{"compound": "In4AlGaSe3S3", "space_group": "Cm", "system": "-2% biaxial strain in the (001) plane", "method": "DFT (LDA)", "hole mass (harmonic mean over directions) [m_e]": 0.405}